Simulation summary

r²SCAN gives trigonal Ga1 In2 N1 Sb2 (space group P3m1) (under biaxial strain of -1.5% in the (11-20) plane) (remark: doubtful: the average over energy may be far from the value at the Fermi level itself, and can even change the other way) an average DOS within approximately ±0.2 eV of the Fermi level of 0.172 states/eV per atom.
LDA gives tetragonal Ba4 P1 Sn1 (space group P4/mmm) an average DOS within approximately ±0.2 eV of the Fermi level of 0.733 states/eV per atom.